First-principles data

amorphous In-Ga-Zn oxide (In:Ga:Zn = 1:3:6), H atom (neighbours Zn at 1.77 Å (which has 3 O), Zn at 1.84 Å (3 O), Zn at 1.84 Å (3 O); nearest O at 2.92 and 2.97 Å) at an O vacancy holding one H (charge +1; as H on metal; the missing O was bonded to 1 Ga and 3 Zn; nearest metals Zn at 1.7 Å, Zn at 1.9 Å, Zn at 2.2 Å, Ga at 2.9 Å and Zn at 2.9 Å) by LAK on r2SCAN geometries (remark: such values missed their lab check, which had only other elements; a learned potential made the glass) => NQCC C_Q for ²H -0.041 MHz, quadrupolar asymmetry 0.55
a-In-Ga-O (cation ratio In:Ga = 1:2), H atom (neighbours Ga at 1.68 Å (which has 4 O), Ga at 1.80 Å (4 O); nearest O at 2.34 and 2.43 Å) at an O vacancy holding one H (charge -1; as H on metal; the missing O was bonded to 4 Ga; nearest metals Ga at 1.7 Å, Ga at 2.0 Å, Ga at 2.2 Å, Ga at 2.2 Å and Ga at 3.3 Å) by HSE06 on r2SCAN geometries (remark: such values missed their lab check, which had only other elements; a learned potential made the glass; it may ionize in a larger cell; metals trap two of the electrons, and in HSE06 such forms are almost never as stable as charge +1) => NQCC C_Q for ²H -0.045 MHz, quadrupolar asymmetry 0.84
a-Ga-Zn-O (cation ratio Ga:Zn = 5:1), H atom (of a hydroxyl; nearest O at 0.970 and 2.28 Å; its O has Ga at 2.08 Å (which has 5 O), Ga at 2.10 Å (5 O), Ga at 2.14 Å (5 O)) at interstitial H (charge +1; as a hydroxyl; nearest metals Ga at 2.5 Å, Ga at 2.5 Å, Zn at 2.5 Å, Zn at 2.5 Å and Ga at 2.6 Å) by LAK on r2SCAN geometries (remark: such values missed their lab check, which had only other elements; a learned potential made the glass; includes a lasting rearrangement of the glass) => NQCC C_Q for ²H 0.282 MHz, quadrupolar asymmetry 0.04
amorphous InGaZnO_x (In/Ga/Zn molar ratio 2/2/1), H atom (of a hydroxyl; nearest O at 0.985 and 1.85 Å; its O has Zn at 1.99 Å (which has 4 O), In at 2.12 Å (6 O), In at 2.55 Å (6 O)) at interstitial H (charge +1; as a hydroxyl; nearest metals Zn at 2.5 Å, Zn at 2.7 Å, Ga at 2.8 Å, In at 2.8 Å and In at 2.9 Å) by HSE06 on r2SCAN geometries (remark: such values missed their lab check, which had only other elements; a learned potential made the glass) => NQCC C_Q for ²H 0.236 MHz, quadrupolar asymmetry 0.04
a-InGaZnO₄ at a low density of 5.53 g/cm³, H atom (neighbours Zn at 1.62 Å (which has 3 O), Zn at 1.70 Å (4 O); nearest O at 2.48 and 2.66 Å) at interstitial H (charge -1; as H on metal; nearest metals Zn at 1.6 Å, Zn at 1.7 Å, In at 3.2 Å, In at 3.4 Å and Zn at 3.4 Å) by r²SCAN (remark: such values missed their lab check, which had only other elements; a learned potential made the glass; usually not the lowest form at this charge) => NQCC C_Q for ²H 0.061 MHz, quadrupolar asymmetry 0.47
am-Ga₂O₃, H atom (neighbours Ga at 1.59 Å (which has 3 O), Ga at 1.93 Å (4 O); nearest O at 2.26 and 2.42 Å) at an O vacancy holding one H (charge -1; as H on metal; the missing O was bonded to 3 Ga; nearest metals Ga at 1.3 Å, Ga at 1.8 Å, Ga at 2.5 Å, Ga at 3.0 Å and Ga at 3.1 Å) by HSE06 on r2SCAN geometries (remark: such values missed their lab check, which had only other elements; a learned potential made the glass; metals trap two of the electrons, and in HSE06 such forms are almost never as stable as charge +1) => NQCC C_Q for ²H 0.073 MHz, quadrupolar asymmetry 0.30
amorphous InGaZnO_x (In/Ga/Zn molar ratio 4/2/3), H atom (neighbours In at 1.74 Å (which has 4 O), In at 2.38 Å (6 O); nearest O at 2.38 and 2.73 Å) at interstitial H (charge -1; as H on metal; nearest metals In at 1.7 Å, In at 2.4 Å, In at 3.1 Å, Zn at 3.3 Å and Zn at 3.6 Å) by LAK on r2SCAN geometries (remark: such values missed their lab check, which had only other elements; a learned potential made the glass; usually not the lowest form at this charge) => NQCC C_Q for ²H 0.057 MHz, quadrupolar asymmetry 0.25
a-In-Ga-O (cation ratio In:Ga = 2:1), H atom (neighbours In at 1.90 Å (which has 5 O), In at 2.18 Å (5 O), In at 2.43 Å (5 O); nearest O at 2.76 and 2.77 Å) at an O vacancy holding two H (charge +2; as one H on metal and a hydroxyl; the missing O was bonded to 4 In; nearest metals In at 2.1 Å, In at 2.2 Å, In at 2.3 Å, In at 2.6 Å and In at 3.6 Å) by LAK on r2SCAN geometries (remark: such values missed their lab check, which had only other elements; a learned potential made the glass) => NQCC C_Q for ²H 0.041 MHz, quadrupolar asymmetry 0.40
a-In-Zn-O (cation ratio In:Zn = 2:1), H atom (neighbours In at 1.83 Å (which has 5 O), In at 2.14 Å (4 O); nearest O at 2.46 and 2.69 Å) at an O vacancy holding two H (charge +2; as one H on metal and a hydroxyl; the missing O was bonded to 4 In; nearest metals In at 2.1 Å, In at 2.2 Å, In at 2.7 Å, In at 3.1 Å and In at 3.5 Å) by r²SCAN (remark: such values missed their lab check, which had only other elements; a learned potential made the glass) => NQCC C_Q for ²H 0.053 MHz, quadrupolar asymmetry 0.16
a-In-Zn-O (cation ratio In:Zn = 1:1), H atom (of a hydroxyl; nearest O at 0.978 and 1.81 Å; its O has In at 2.12 Å (which has 5 O), In at 2.18 Å (5 O)) at an O vacancy holding two H (charge +2; as one H on metal and a hydroxyl; the missing O was bonded to 3 In and 1 Zn; nearest metals Zn at 1.9 Å, In at 2.2 Å, In at 2.2 Å, In at 2.7 Å and Zn at 3.3 Å) by LAK on r2SCAN geometries (remark: such values missed their lab check, which had only other elements; a learned potential made the glass; the structure isn't a minimum in HSE06) => NQCC C_Q for ²H 0.248 MHz, quadrupolar asymmetry 0.08
amorphous InGaZnO_x (In/Ga/Zn molar ratio 3/1/1), H atom (neighbours Zn at 1.70 Å (which has 3 O), Zn at 1.87 Å (4 O); nearest O at 2.67 and 2.73 Å) at an O vacancy holding two H (charge 0; as two H on metals; the missing O was bonded to 1 In and 3 Zn; nearest metals Zn at 1.9 Å, Zn at 2.1 Å, In at 2.1 Å, Zn at 2.8 Å and Zn at 3.3 Å) by LAK on r2SCAN geometries (remark: such values missed their lab check, which had only other elements; a learned potential made the glass) => NQCC C_Q for ²H 0.061 MHz, quadrupolar asymmetry 0.17
amorphous In-Ga-Zn oxide (In:Ga:Zn = 5:1:3), H atom (neighbours In at 1.83 Å (which has 5 O), Zn at 1.87 Å (4 O), In at 2.27 Å (5 O); nearest O at 2.34 and 2.41 Å) at interstitial H (charge -1; as H on metal; nearest metals In at 1.8 Å, Zn at 1.9 Å, In at 2.3 Å, Ga at 2.5 Å and Zn at 3.4 Å) by HSE06 on r2SCAN geometries (remark: such values missed their lab check, which had only other elements; a learned potential made the glass; usually not the lowest form at this charge) => NQCC C_Q for ²H 0.033 MHz, quadrupolar asymmetry 0.64
amorphous In-Ga-Zn oxide (In:Ga:Zn = 1:1:4), H atom (neighbours Zn at 1.66 Å (which has 3 O), Zn at 1.77 Å (3 O); nearest O at 2.65 and 2.78 Å) at an O vacancy holding two H (charge 0; as two H on metals; the missing O was bonded to 4 Zn; nearest metals Zn at 1.9 Å, Zn at 2.0 Å, Zn at 2.1 Å, Zn at 2.1 Å and Zn at 3.7 Å) by LAK on r2SCAN geometries (remark: such values missed their lab check, which had only other elements; a learned potential made the glass; includes a lasting rearrangement of the glass) => NQCC C_Q for ²H 0.052 MHz, quadrupolar asymmetry 0.48
amorphous InGaZnO_x (In/Ga/Zn molar ratio 4/1/1), H atom (neighbours In at 1.84 Å (which has 4 O), In at 1.94 Å (4 O); nearest O at 2.47 and 2.66 Å) at an O vacancy holding two H (charge 0; as two H on metals; the missing O was bonded to 4 In; nearest metals In at 2.2 Å, In at 2.2 Å, In at 2.2 Å, In at 2.3 Å and In at 3.7 Å) by HSE06 on r2SCAN geometries (remark: such values missed their lab check, which had only other elements; a learned potential made the glass; includes a lasting rearrangement of the glass) => NQCC C_Q for ²H 0.068 MHz, quadrupolar asymmetry 0.29
a-In-Zn-O (cation ratio In:Zn = 1:3), H atom (neighbours Zn at 1.71 Å (which has 4 O), Zn at 1.76 Å (3 O); nearest O at 2.65 and 2.70 Å) at interstitial H (charge -1; as H on metal; nearest metals Zn at 1.7 Å, Zn at 1.8 Å, In at 2.7 Å, Zn at 2.7 Å and Zn at 2.9 Å) by HSE06 on r2SCAN geometries (remark: such values missed their lab check, which had only other elements; a learned potential made the glass; usually not the lowest form at this charge) => NQCC C_Q for ²H 0.042 MHz, quadrupolar asymmetry 0.69
amorphous InGaZnO_x (In/Ga/Zn molar ratio 1/1/2), H atom (of a hydroxyl; nearest O at 0.981 and 1.88 Å; its O has In at 2.12 Å (which has 5 O), In at 2.17 Å (5 O)) at interstitial H (charge -1; as a hydroxyl; nearest metals In at 2.5 Å, In at 2.6 Å, In at 2.8 Å, Zn at 2.8 Å and Ga at 3.0 Å) by HSE06 on r2SCAN geometries (remark: such values missed their lab check, which had only other elements; a learned potential made the glass; metals trap two of the electrons, and in HSE06 such forms are almost never as stable as charge +1; includes a lasting rearrangement of the glass) => NQCC C_Q for ²H 0.245 MHz, quadrupolar asymmetry 0.05